Task: estimate the GGA-PBEsol result for MgHf2Ir3 (#123).
Answer: lowest q = 0 optical phonon frequency ν_opt (minus sign if imaginary) 67.94 cm⁻¹

Task: estimate the r²SCAN result for CoAuSn6 (#148).
Answer: lowest q = 0 optical phonon frequency ν_opt (minus sign if imaginary) 32.27 cm⁻¹

Task: estimate the rev-vdW-DF2 result for ZrSHCl (#160).
Answer: lowest q = 0 optical phonon frequency ν_opt (minus sign if imaginary) 186.2 cm⁻¹

Task: estimate the GGA-PBEsol result for VPt3Zn2 (#123).
Answer: lowest q = 0 optical phonon frequency ν_opt (minus sign if imaginary) 56.87 cm⁻¹

Task: estimate the GGA-PBEsol result for PtCuAl3 (#156).
Answer: lowest q = 0 optical phonon frequency ν_opt (minus sign if imaginary) 115.9 cm⁻¹

Q: What does MEAM (force field) give for Pd6Al5 (Immm)?
A: The lowest q = 0 optical phonon frequency ν_opt (minus sign if imaginary) is 77.09 cm⁻¹.

Task: estimate the PET-OMat-S (machine-learned potential) result for ZrCuGe (#129).
Answer: lowest q = 0 optical phonon frequency ν_opt (minus sign if imaginary) 103.4 cm⁻¹

Q: What does GGA-PBEsol give for Au4Cu5Zn (#12)?
A: The lowest q = 0 optical phonon frequency ν_opt (minus sign if imaginary) is 55.96 cm⁻¹.

Q: What does MACE-MPA-0 (machine-learned potential) give for Ba3Pt7Ga2 (#12)?
A: The lowest q = 0 optical phonon frequency ν_opt (minus sign if imaginary) is 52.42 cm⁻¹.

Q: What does EAM (force field) give for MoCoNi2 (Cmcm) (remark: doubtful: it relaxed to a cell whose proportions differ from the given one's by over 8%)?
A: The lowest q = 0 optical phonon frequency ν_opt (minus sign if imaginary) is 95.22 cm⁻¹.

Task: estimate the r²SCAN result for Ag2PdCoF6 (P-1).
Answer: lowest q = 0 optical phonon frequency ν_opt (minus sign if imaginary) 39.49 cm⁻¹

Q: What does rigid-ion Morse (force field) give for zirconium orthogermanate (ZrGeO4) (#141)?
A: The lowest q = 0 optical phonon frequency ν_opt (minus sign if imaginary) is 121.6 cm⁻¹.

Q: What does GGA-PBEsol give for La2CoRhO6 (R-3)?
A: The lowest q = 0 optical phonon frequency ν_opt (minus sign if imaginary) is -25.44 cm⁻¹.

Q: What does PET-OMAD-S (machine-learned potential) give for KLi2LuSb2 (#164)?
A: The lowest q = 0 optical phonon frequency ν_opt (minus sign if imaginary) is 74.61 cm⁻¹.

Task: estimate the GGA-PBEsol result for AgCu6 (#148).
Answer: lowest q = 0 optical phonon frequency ν_opt (minus sign if imaginary) 121.5 cm⁻¹

Q: What does DFT-LDA give for BaAuIn2Ge (#107)?
A: The lowest q = 0 optical phonon frequency ν_opt (minus sign if imaginary) is 57.76 cm⁻¹.

Task: estimate the GGA-PBEsol result for HgInPSe (R3m).
Answer: lowest q = 0 optical phonon frequency ν_opt (minus sign if imaginary) 30.46 cm⁻¹

Task: estimate the GGA-PBEsol result for Rh8Pt (I4/mmm).
Answer: lowest q = 0 optical phonon frequency ν_opt (minus sign if imaginary) 133.9 cm⁻¹

Q: What does GGA-PBEsol give for MnFe2Ni2 (#166)?
A: The lowest q = 0 optical phonon frequency ν_opt (minus sign if imaginary) is 187.2 cm⁻¹.

Q: What does GGA-PBEsol give for AgBi2O3F (#11)?
A: The lowest q = 0 optical phonon frequency ν_opt (minus sign if imaginary) is 31.35 cm⁻¹.

Task: estimate the Stillinger-Weber (force field) result for Cd4S3Te (#8).
Answer: lowest q = 0 optical phonon frequency ν_opt (minus sign if imaginary) 74.36 cm⁻¹

Task: estimate the PET-OMAD-S+D3(BJ) (machine-learned potential) result for Mg2Cd2STe3 (#8).
Answer: lowest q = 0 optical phonon frequency ν_opt (minus sign if imaginary) 26.98 cm⁻¹

Q: What does SevenNet-l3i5 (machine-learned potential) give for CaPtP (#194)?
A: The lowest q = 0 optical phonon frequency ν_opt (minus sign if imaginary) is 46.09 cm⁻¹.

Task: estimate the GGA-PBEsol result for Ta8Sn (#139).
Answer: lowest q = 0 optical phonon frequency ν_opt (minus sign if imaginary) 59.94 cm⁻¹